{"formula": "monoclinic HfO2", "sg": "P2_1/c", "case": "W_Hf-Sr_Hf pair", "xc": "HSE", "remark": "some electrons of W_Hf(-3) may be the host's own", "E_bind (> 0 is attractive) for EF at the CBM [eV]": -0.75}